Computed values

r²SCAN run on HfTiN2 in R-3m, (10-14) surface (remark: on (10−14), with the saddle 0.27 eV below the gas) finished: r2SCAN activation energy for CO dissociation from the gas phase = 0.00 eV